Computed values

1. SrTiF6·2H2O (space group P21/c): r2SCAN hole mass (at 4° from a) 24 m_e, hole mass (along b) 49 m_e